DFT results

Crystal & Symmetry & Case & Theory & Theoretical bandgap [eV] \\
\hline
W$_2$MoReSe$_8$ & P3m1 & -2.25% (10$\bar{1}$0) biaxial strain & DFT (LDA) & 0.00 \\
PtPd$_2$Ni$_3$Si$_3$ & Amm2 & -1.6% (010) biaxial strain & DFT-PBE & 0.00 \\